Within HSE06, cubic Cs2InCrI6 [Fm-3m] (remark: not the ground state) is found to have a volume of 44.2 A^3/atom.